{"compound": "La3Pd4Cd4", "space_group": "#71", "method": "r²SCAN", "V/N [A^3/atom]": 23.1}
{"compound": "Nb4CrMoB4", "space_group": "#83", "method": "rev-vdW-DF2", "V/N [A^3/atom]": 11.8}